At the HSE03 level, ordered Hf0.5Zr0.5O2 [Pmmn] shows a computed direct band gap of 5.580 eV.